When a Cl(Se) center (site 1 of 2) in Li₂BaSiSSe₃ (Cm) (1 out of 12) is calculated with AM05 (remark: doubtful: it includes the strain energy of another functional's geometry), the substitution energy is 0.7 eV.
When a P(O) center (next to 2 Pt and 1 Ti) in TiPtO₄ (I4₁md) (1 out of 24) is calculated with DFT (PBEsol), the substitution energy is 3.4 eV.